Calculated properties

## amorphous HfO2 with 6.7 OH per nm², methoxo(methyl)bis(methylcyclopentadienyl)hafnium adsorbed on a full inhibitor layer of trimethoxy(propyl)silane (bound by Si(nPr)(OMe)3 + H* → SiC5H13O2* + CH4O; 2.5 per nm²), less one molecule per cell,, 1.19 nm² cell
ωB97M-V//r2SCAN+rVV10 results
remark: not checked against measurements; one patch of a glass that a learned potential made
ΔE_ads for the molecularly adsorbed state (negative = stable): -1.27 eV

## amorphous In-Ga-Zn oxide (In:Ga:Zn = 2:1:2), O atom (neighbours Zn at 2.01 Å (which has 4 O), Zn at 2.03 Å (4 O), In at 2.14 Å (5 O), In at 2.31 Å (4 O); 2.43 Å from the defect) at an O vacancy (charge 0; the missing O was bonded to 3 In and 1 Ga; nearest metals Ga at 1.6 Å, In at 1.9 Å, In at 2.4 Å, In at 2.4 Å and Ga at 3.5 Å)
r2SCAN results
remark: such values missed their lab check; a learned potential made the glass
C_Q(¹⁷O): -3.25 MHz
quadrupole asymmetry parameter η: 0.23

## Y_Se in free-standing monolayer 1T-PtSe₂
HSE06 results
remark: the same atoms are lower as another defect; such values missed their lab check
(+/0) thermodynamic transition level above the valence band edge: 0.36 eV
(+/0) thermodynamic transition level below the conduction band edge: 1.62 eV
position of the +1/0 defect transition level relative to E_vac: -5.77 eV
(0/−) thermodynamic transition level above the valence band edge: 0.90 eV
(0/−) thermodynamic transition level below the conduction band edge: 1.08 eV
position of the 0/-1 defect transition level relative to E_vac: -5.23 eV

## Si dangling bond (Si_2O≡Si•) near the interface of the HfO₂/SiO₂ stack with Si(001) (model 2), 0.5 Å into the Si from interface 4, the lower (001) face of Si against SiO2, total charge 0, reaction: Si• + H2 → Si-H + H
r2SCAN+rVV10 results
remark: one path at one site in one model; the released atom ends up bonded, not free; the same calculation in HSE06 missed its lab check
forward energy barrier: 0.88 eV
activation energy for the reverse reaction, Ea,r: 1.10 eV
energy difference between final and initial states, E_f − Ei: -0.23 eV